Within r2SCAN meta-GGA, LiGdZn6Ni8(CN)32 (No. 16) is found to have a ρ of 2.41 g/cm3, an energy above the lowest-energy combination of other phases of 260 meV atom⁻¹ and a cohesive energy of 5.49 eV per atom. GaAlSb2 (No. 31) was studied in r2SCAN+rVV10, where its ρ equals 4.90 g/cm3, its energy above the lowest-energy combination of other phases equals 3 meV atom⁻¹ and its cohesive energy equals 3.31 eV per atom. K3Ir6Ge5Si (No. 44) was studied in r2SCAN meta-GGA, where its ρ equals 9.34 g/cm3, its energy above the lowest-energy combination of other phases equals 28 meV atom⁻¹, its cohesive energy equals 5.02 eV per atom and its DOS(E_F) equals 0.34 per eV per atom. Within r2SCAN meta-GGA, PtN2 (No. 205) is found to have a ρ of 13.23 g/cm3, an energy above the lowest-energy combination of other phases of 359 meV atom⁻¹ and a cohesive energy of 4.74 eV per atom.